First-principles data

When an yttrium-on-tungsten substitution (YW) in Al5W (P6_322) (substituted fraction x = 1/8) is calculated with r²SCAN+D3(BJ)-ATM (remark: doubtful), the substitution energy is 1.62 eV.
When a neutral magnesium antisite on the indium site (MgIn) in In3Mg3Pt2Rh (P31m) (54-atom supercell, referenced to the pure elements) is calculated with HSE06 (remark: doubtful: it includes the strain energy of another functional's geometry), the formation energy is -0.08 eV.
We ran r²SCAN+rVV10 on a neutral O vacancy (next to 1 Pd) in Ra2PdO3 (Immm) (30-atom cell, from the pure elements) (remark: doubtful: it includes the strain energy of another functional's geometry) and found that its formation energy is 3.72 eV.
When the neutral tantalum vacancy (VTa) in Nb5Ta2 (I4/mmm) (35-atom host supercell) is calculated with LDA, the density of states within about 0.4 eV of the Fermi level is 1.352 states/eV per atom.